Relaxed structures from a DFT study of interstitial Hf at the 30° Shockley partial in Si (Fd-3m)

They can include metastable forms and reference structures, such as a clean host or a free molecule. Learned potentials proposed many of the starting structures, and made any amorphous part.

The defect in the dipole's cell (HfSi576, charge -2), relaxed in r2SCAN:
577
Lattice="20.5541 -18.8822 0.9265 19.5229 18.8822 -0.7957 0 0 15.3992" pbc="T T T"
Si 11.988 9.023 -0.317
Si 27.564 9.815 -0.273
Si 16.49 5.888 -0.161
Si 25.372 6.673 -0.184
Si 18.697 9.026 -0.154
Si 25.355 9.021 -0.193
Si 14.222 9.821 -0.219
Si 14.246 12.193 -0.206
Si 21.007 2.741 -0.051
Si 16.544 3.532 -0.09
Si 23.213 3.531 -0.075
Si 23.162 5.884 -0.134
Si 18.715 6.669 -0.134
Si 20.922 9.808 -0.147
Si 20.934 12.165 -0.121
Si 23.154 12.949 -0.143
Si 16.49 12.964 -0.138
Si 16.543 15.325 -0.076
Si 23.193 15.305 -0.078
Si 18.791 16.11 -0.039
Si 12.383 -0.417 0.147
Si 18.916 -0.4 0.083
Si 14.553 0.386 0.076
Si 21.121 0.388 0.062
Si 27.699 0.463 0.105
Si 19.049 -2.753 0.191
Si 12.427 -2.784 0.272
Si 25.738 -2.749 0.276
Si 28.081 -6.67 0.416
Si 10.288 -6.039 0.434
Si 10.287 -3.73 0.436
Si 8.047 -6.733 0.55
Si 30.317 -5.854 0.526
Si 30.328 -3.474 0.477
Si 5.878 -2.776 0.665
Si 32.574 -2.687 0.802
Si 5.96 -0.396 0.84
Si 3.798 0.408 0.924
Si 39.536 -0.404 1.038
Si 37.337 0.397 1.072
Si 32.789 -0.344 1.223
Si 4.068 2.762 1.157
Si 6.336 3.526 1.243
Si 6.378 5.891 1.322
Si 33.101 3.604 1.428
Si 33.123 5.943 1.474
Si 8.627 6.645 1.52
Si 28.679 6.737 1.627
Si 28.677 9.069 1.639
Si 10.875 9.832 1.585
Si 9.191 -0.627 1.717
Si 10.95 2.69 1.679
Si 30.885 2.881 1.65
Si 13.131 5.875 1.678
Si 26.484 5.913 1.742
Si 15.359 6.671 1.747
Si 15.348 9.034 1.718
Si 24.245 9.802 1.741
Si 13.173 3.514 1.762
Si 26.519 3.563 1.8
Si 19.831 5.883 1.8
Si 22.048 6.667 1.791
Si 22.029 9.019 1.775
Si 17.581 9.813 1.766
Si 24.25 12.15 1.765
Si 17.6 12.173 1.789
Si 19.831 12.955 1.811
Si 17.67 2.742 1.858
Si 24.325 2.752 1.858
Si 19.886 3.528 1.863
Si 19.884 15.312 1.877
Si 22.112 16.107 1.869
Si 15.599 -0.404 2.046
Si 22.232 -0.402 2.001
Si 28.824 -0.395 1.995
Si 11.251 0.365 2.044
Si 17.803 0.39 2.007
Si 24.421 0.398 1.985
Si 17.963 -16.12 2.084
Si 20.189 -15.324 2.07
Si 20.237 -12.966 2.148
Si 20.171 -3.54 2.126
Si 15.728 -2.757 2.138
Si 22.385 -2.755 2.136
Si 15.814 -12.163 2.2
Si 22.467 -12.183 2.169
Si 15.818 -9.814 2.23
Si 22.484 -9.824 2.203
Si 18.035 -9.031 2.197
Si 18.014 -6.679 2.188
Si 24.704 -6.684 2.234
Si 13.572 -5.91 2.248
Si 20.23 -5.894 2.182
Si 13.53 -3.557 2.199
Si 26.889 -3.533 2.236
Si 11.383 -9.066 2.348
Si 24.717 -9.045 2.253
Si 26.934 -5.894 2.313
Si 9.173 -2.887 2.327
Si 29.117 -2.722 2.324
Si 30.878 0.621 2.261
Si 29.198 -9.856 2.407
Si 11.375 -6.728 2.372
Si 31.448 -6.672 2.472
Si 6.941 -5.959 2.494
Si 6.964 -3.62 2.54
Si 33.692 -5.894 2.639
Si 33.737 -3.525 2.699
Si 7.26 0.361 2.694
Si 36.01 -2.769 2.791
Si 2.727 -0.407 2.837
Si 0.54 0.399 2.876
Si 36.291 -0.416 3.002
Si 34.122 0.375 3.073
Si 7.481 2.702 3.152
Si 34.195 2.754 3.294
Si 32.02 6.716 3.42
Si 9.751 3.43 3.537
Si 9.752 5.821 3.477
Si 29.779 6.025 3.549
Si 11.989 9.024 3.533
Si 29.787 3.716 3.552
Si 11.986 6.645 3.578
Si 14.225 9.815 3.633
Si 27.571 9.821 3.588
Si 14.249 12.183 3.647
Si 14.314 2.731 3.727
Si 27.644 2.775 3.714
Si 16.485 5.885 3.689
Si 23.164 5.89 3.718
Si 18.711 6.669 3.717
Si 25.373 6.687 3.671
Si 18.697 9.026 3.695
Si 25.356 9.034 3.66
Si 20.922 9.81 3.703
Si 20.939 12.167 3.727
Si 16.493 12.955 3.718
Si 23.163 12.953 3.705
Si 21.009 2.746 3.801
Si 16.537 3.527 3.763
Si 23.214 3.538 3.779
Si 16.552 15.313 3.786
Si 23.215 15.31 3.767
Si 18.793 16.106 3.817
Si 18.937 -0.398 3.932
Si 25.512 -0.398 3.931
Si 21.133 0.393 3.918
Si 27.686 0.407 3.875
Si 21.28 -16.117 3.985
Si 16.878 -15.318 4.031
Si 23.522 -15.324 4.017
Si 19.052 -2.751 4.04
Si 14.445 0.383 3.956
Si 16.913 -12.962 4.105
Si 23.577 -12.965 4.096
Si 19.134 -12.176 4.082
Si 19.144 -9.819 4.117
Si 21.368 -9.036 4.125
Si 21.349 -6.68 4.114
Si 16.903 -5.896 4.114
Si 23.574 -5.899 4.144
Si 16.847 -3.544 4.063
Si 23.519 -3.543 4.08
Si 12.42 -2.778 4.13
Si 25.738 -2.744 4.124
Si 12.233 -0.433 4.052
Si 25.82 -12.191 4.164
Si 12.504 -9.836 4.244
Si 25.844 -9.823 4.19
Si 14.711 -9.033 4.166
Si 14.693 -6.685 4.161
Si 28.083 -9.041 4.304
Si 28.088 -6.662 4.26
Si 10.244 -5.916 4.294
Si 10.228 -3.555 4.302
Si 30.34 -3.458 4.303
Si 8.041 -6.719 4.408
Si 30.327 -5.845 4.357
Si 5.921 -2.797 4.508
Si 32.63 -2.731 4.627
Si 6.136 -0.434 4.632
Si 3.929 0.389 4.732
Si 30.936 0.617 4.717
Si 39.527 -0.409 4.919
Si 33 -0.4 4.97
Si 37.347 0.396 4.964
Si 4.087 2.753 4.998
Si 6.35 3.516 5.077
Si 33.133 3.609 5.241
Si 6.387 5.885 5.163
Si 33.136 5.947 5.318
Si 30.931 2.866 5.38
Si 8.632 6.645 5.364
Si 10.872 9.841 5.431
Si 10.922 2.675 5.545
Si 13.122 5.865 5.531
Si 28.686 6.726 5.508
Si 28.681 9.061 5.504
Si 13.157 3.498 5.617
Si 26.526 3.555 5.632
Si 19.832 5.886 5.65
Si 26.487 5.908 5.588
Si 15.354 6.662 5.599
Si 22.048 6.669 5.642
Si 15.348 9.025 5.569
Si 22.027 9.021 5.627
Si 17.582 9.807 5.618
Si 24.241 9.806 5.593
Si 17.606 12.166 5.64
Si 24.243 12.152 5.621
Si 28.997 -0.354 5.711
Si 17.673 2.746 5.707
Si 24.33 2.752 5.709
Si 19.887 3.532 5.714
Si 19.837 12.954 5.66
Si 19.899 15.311 5.724
Si 22.126 16.108 5.711
Si 17.82 0.394 5.838
Si 24.429 0.399 5.844
Si 17.961 -16.117 5.937
Si 20.186 -15.318 5.924
Si 15.628 -0.405 5.858
Si 22.236 -0.401 5.864
Si 20.237 -12.962 6
Si 15.823 -12.158 6.045
Si 22.467 -12.175 6.021
Si 18.038 -9.029 6.048
Si 18.014 -6.677 6.042
Si 20.231 -5.893 6.033
Si 13.536 -3.561 6.049
Si 20.171 -3.538 5.977
Si 15.733 -2.758 5.982
Si 22.385 -2.754 5.985
Si 11.098 0.345 5.993
Si 15.822 -9.81 6.081
Si 22.488 -9.815 6.053
Si 24.722 -9.034 6.103
Si 24.714 -6.671 6.082
Si 13.576 -5.913 6.091
Si 26.916 -3.509 6.077
Si 11.383 -9.069 6.173
Si 11.378 -6.733 6.174
Si 26.948 -5.876 6.156
Si 29.152 -2.685 6.153
Si 29.199 -9.855 6.253
Si 31.443 -6.658 6.318
Si 9.145 -2.875 6.307
Si 6.934 -5.962 6.358
Si 6.944 -3.625 6.425
Si 33.693 -5.904 6.493
Si 33.743 -3.541 6.558
Si 36.006 -2.769 6.644
Si 2.785 -0.405 6.644
Si 7.097 0.391 6.647
Si 0.595 0.398 6.701
Si 36.229 -0.408 6.865
Si 34.052 0.416 6.92
Si 9.148 -0.622 6.963
Si 7.451 2.721 7.022
Si 34.173 2.775 7.142
Si 9.744 5.828 7.33
Si 32.023 6.713 7.265
Si 9.735 3.441 7.393
Si 29.848 3.557 7.377
Si 29.82 5.911 7.386
Si 11.982 6.648 7.427
Si 11.988 9.026 7.378
Si 27.568 9.809 7.444
Si 27.653 2.789 7.549
Si 16.489 5.89 7.54
Si 25.371 6.682 7.515
Si 18.697 9.027 7.549
Si 25.353 9.027 7.506
Si 14.227 9.811 7.483
Si 14.256 12.177 7.496
Si 27.812 0.439 7.61
Si 14.325 2.732 7.574
Si 16.542 3.534 7.613
Si 23.216 3.533 7.628
Si 23.163 5.886 7.569
Si 18.713 6.671 7.568
Si 20.92 9.81 7.556
Si 20.932 12.166 7.582
Si 16.498 12.956 7.565
Si 23.153 12.951 7.56
Si 16.566 15.315 7.631
Si 23.191 15.307 7.626
Si 25.609 -0.39 7.745
Si 21.009 2.743 7.651
Si 18.808 16.108 7.661
Si 21.29 -16.116 7.83
Si 12.381 -0.417 7.849
Si 18.916 -0.398 7.791
Si 14.55 0.386 7.778
Si 21.122 0.39 7.775
Si 16.868 -15.318 7.883
Si 23.531 -15.325 7.857
Si 23.583 -12.965 7.94
Si 19.133 -12.175 7.934
Si 16.843 -3.541 7.915
Si 23.525 -3.534 7.924
Si 19.05 -2.751 7.892
Si 16.911 -12.962 7.956
Si 25.826 -12.195 8.009
Si 19.147 -9.818 7.968
Si 25.846 -9.825 8.037
Si 14.706 -9.038 8.016
Si 21.371 -9.033 7.975
Si 14.684 -6.688 8.014
Si 21.355 -6.676 7.963
Si 16.895 -5.895 7.966
Si 23.581 -5.892 7.991
Si 12.425 -2.784 7.974
Si 25.747 -2.737 7.958
Si 12.491 -9.823 8.093
Si 28.086 -6.659 8.106
Si 10.287 -6.038 8.137
Si 10.285 -3.73 8.138
Si 30.342 -3.437 8.149
Si 28.084 -9.039 8.152
Si 30.32 -5.83 8.206
Si 8.049 -6.737 8.259
Si 5.877 -2.774 8.368
Si 32.624 -2.72 8.473
Si 5.958 -0.394 8.544
Si 3.795 0.408 8.63
Si 39.563 -0.407 8.745
Si 32.92 -0.384 8.792
Si 37.373 0.394 8.787
Si 4.067 2.763 8.858
Si 6.335 3.528 8.943
Si 6.379 5.893 9.021
Si 33.106 3.589 9.11
Si 33.126 5.931 9.166
Si 8.627 6.648 9.219
Si 30.9 2.835 9.331
Si 28.711 6.679 9.336
Si 28.692 9.027 9.343
Si 10.875 9.837 9.279
Si 9.189 -0.626 9.418
Si 10.949 2.691 9.379
Si 13.13 5.878 9.377
Si 26.494 5.912 9.425
Si 15.347 9.034 9.424
Si 24.245 9.801 9.442
Si 13.172 3.516 9.462
Si 26.534 3.569 9.471
Si 19.831 5.883 9.501
Si 15.358 6.672 9.45
Si 22.048 6.667 9.492
Si 22.029 9.019 9.477
Si 17.58 9.813 9.471
Si 24.249 12.15 9.467
Si 17.599 12.172 9.496
Si 19.83 12.956 9.515
Si 28.856 -0.353 9.573
Si 17.671 2.743 9.559
Si 24.344 2.748 9.551
Si 19.887 3.528 9.564
Si 19.883 15.313 9.585
Si 22.11 16.107 9.574
Si 15.598 -0.405 9.748
Si 22.277 -0.397 9.695
Si 11.249 0.366 9.745
Si 17.801 0.391 9.71
Si 24.488 0.396 9.668
Si 31.031 0.56 9.728
Si 17.961 -16.119 9.782
Si 20.188 -15.322 9.77
Si 20.238 -12.965 9.848
Si 20.179 -3.537 9.824
Si 15.728 -2.758 9.838
Si 22.396 -2.749 9.832
Si 15.816 -12.167 9.897
Si 22.469 -12.181 9.869
Si 15.819 -9.817 9.929
Si 22.486 -9.821 9.902
Si 18.036 -9.031 9.896
Si 18.016 -6.678 9.888
Si 24.706 -6.679 9.932
Si 13.571 -5.913 9.948
Si 20.234 -5.892 9.88
Si 13.53 -3.559 9.899
Si 26.868 -3.528 9.929
Si 11.384 -9.073 10.049
Si 24.719 -9.041 9.951
Si 26.939 -5.891 10.006
Si 9.171 -2.886 10.029
Si 29.082 -2.716 9.98
Si 29.198 -9.852 10.104
Si 11.374 -6.734 10.072
Si 31.455 -6.662 10.149
Si 6.94 -5.958 10.196
Si 6.962 -3.619 10.242
Si 33.703 -5.903 10.339
Si 33.76 -3.539 10.379
Si 7.259 0.363 10.395
Si 36.019 -2.762 10.483
Si 2.724 -0.406 10.547
Si 0.536 0.398 10.591
Si 36.276 -0.408 10.7
Si 34.107 0.399 10.712
Si 7.481 2.704 10.852
Si 34.178 2.765 10.998
Si 32.022 6.696 11.117
Si 9.75 3.432 11.237
Si 9.751 5.823 11.176
Si 11.987 9.028 11.231
Si 29.836 3.59 11.287
Si 29.809 5.929 11.265
Si 11.985 6.649 11.277
Si 14.222 9.82 11.338
Si 27.577 9.808 11.279
Si 14.313 2.733 11.427
Si 27.643 2.809 11.388
Si 16.484 5.885 11.39
Si 23.171 5.885 11.414
Si 18.71 6.668 11.417
Si 25.382 6.677 11.362
Si 18.696 9.025 11.397
Si 25.361 9.025 11.356
Si 20.921 9.809 11.404
Si 14.243 12.191 11.358
Si 20.938 12.167 11.429
Si 16.486 12.962 11.421
Si 23.162 12.952 11.407
Si 27.758 0.48 11.539
Si 21.016 2.743 11.497
Si 16.536 3.527 11.463
Si 23.223 3.532 11.47
Si 16.534 15.323 11.493
Si 23.213 15.309 11.47
Si 18.779 16.109 11.521
Si 18.95 -0.399 11.626
Si 25.592 -0.396 11.619
Si 21.151 0.39 11.606
Si 21.276 -16.116 11.687
Si 16.869 -15.319 11.731
Si 23.518 -15.324 11.717
Si 19.056 -2.752 11.738
Si 14.443 0.384 11.655
Si 16.91 -12.964 11.806
Si 23.576 -12.965 11.796
Si 19.131 -12.176 11.782
Si 19.144 -9.819 11.817
Si 21.369 -9.035 11.824
Si 21.353 -6.677 11.813
Si 16.902 -5.899 11.813
Si 23.58 -5.894 11.844
Si 16.849 -3.546 11.761
Si 23.523 -3.535 11.78
Si 12.42 -2.779 11.829
Si 25.745 -2.743 11.83
Hf 30.377 -0.907 11.823
Si 12.232 -0.433 11.752
Si 25.819 -12.192 11.865
Si 12.503 -9.851 11.942
Si 25.84 -9.825 11.89
Si 14.708 -9.042 11.865
Si 14.692 -6.691 11.861
Si 28.081 -9.048 12.006
Si 28.064 -6.67 11.961
Si 10.244 -5.918 11.992
Si 10.228 -3.557 12.001
Si 8.044 -6.728 12.102
Si 30.32 -5.911 12.058
Si 30.298 -3.548 12.069
Si 5.918 -2.794 12.209
Si 32.642 -2.712 12.28
Si 6.135 -0.432 12.333
Si 3.928 0.39 12.436
Si 32.903 -0.362 12.572
Si 39.494 -0.405 12.628
Si 37.302 0.399 12.678
Si 4.085 2.754 12.698
Si 6.349 3.516 12.777
Si 6.386 5.885 12.863
Si 33.097 3.575 12.967
Si 33.119 5.921 13.02
Si 8.632 6.644 13.065
Si 10.872 9.832 13.134
Si 10.923 2.676 13.244
Si 30.918 2.734 13.193
Si 13.121 5.866 13.229
Si 28.693 6.707 13.193
Si 28.684 9.046 13.192
Si 13.157 3.5 13.316
Si 26.526 3.55 13.331
Si 19.834 5.883 13.347
Si 26.49 5.901 13.285
Si 15.353 6.663 13.299
Si 22.051 6.665 13.337
Si 15.346 9.027 13.271
Si 22.029 9.017 13.324
Si 17.579 9.809 13.318
Si 24.245 9.798 13.29
Si 24.246 12.146 13.32
Si 17.602 12.169 13.34
Si 17.676 2.743 13.404
Si 24.331 2.748 13.405
Si 19.89 3.528 13.41
Si 19.833 12.955 13.36
Si 19.889 15.313 13.425
Si 22.119 16.108 13.412
Si 17.823 0.391 13.53
Si 24.454 0.395 13.525
Si 17.948 -16.116 13.639
Si 20.177 -15.321 13.625
Si 15.63 -0.406 13.553
Si 22.253 -0.402 13.551
Si 28.75 -0.331 13.622
Si 20.232 -12.964 13.7
Si 15.81 -12.174 13.748
Si 22.463 -12.178 13.721
Si 18.032 -9.035 13.747
Si 18.012 -6.681 13.74
Si 20.23 -5.895 13.732
Si 13.537 -3.562 13.747
Si 20.172 -3.54 13.676
Si 15.734 -2.759 13.679
Si 22.387 -2.754 13.686
Si 11.1 0.346 13.693
Si 15.816 -9.822 13.781
Si 22.484 -9.82 13.753
Si 24.717 -9.041 13.804
Si 24.706 -6.679 13.785
Si 13.576 -5.915 13.789
Si 26.891 -3.527 13.785
Si 11.384 -9.076 13.87
Si 11.379 -6.738 13.871
Si 26.938 -5.89 13.867
Si 29.114 -2.719 13.928
Si 29.198 -9.858 13.956
Si 31.443 -6.67 14.037
Si 6.934 -5.963 14.049
Si 9.146 -2.875 14.006
Si 31.095 0.51 13.99
Si 6.945 -3.625 14.121
Si 33.677 -5.871 14.194
Si 33.691 -3.491 14.268
Si 35.968 -2.745 14.342
Si 2.776 -0.405 14.344
Si 7.101 0.391 14.346
Si 0.582 0.398 14.399
Si 36.12 -0.381 14.565
Si 9.15 -0.622 14.661
Si 33.882 0.442 14.677
Si 7.453 2.721 14.721
Si 34.159 2.787 14.871
Si 9.745 5.827 15.03
Si 32.016 6.711 14.968
Si 9.736 3.44 15.093
Si 29.823 3.601 15.103
Si 29.8 5.944 15.104
Si 11.983 6.646 15.128
Si 14.326 2.732 15.272
Si 27.633 2.807 15.269
Si 21.287 -16.117 15.528
Si 25.534 -0.401 15.48
Si 16.86 -15.32 15.591
Si 23.529 -15.327 15.556
Si 23.58 -12.968 15.639
Si 19.128 -12.177 15.634
Si 16.842 -3.542 15.613
Si 23.517 -3.541 15.63
Si 16.905 -12.964 15.658
Si 25.823 -12.199 15.709
Si 19.143 -9.821 15.668
Si 25.843 -9.831 15.738
Si 14.704 -9.038 15.716
Si 21.367 -9.037 15.675
Si 14.683 -6.689 15.713
Si 21.35 -6.68 15.663
Si 16.894 -5.896 15.664
Si 23.575 -5.898 15.695
Si 12.49 -9.824 15.793
Si 28.081 -9.047 15.855
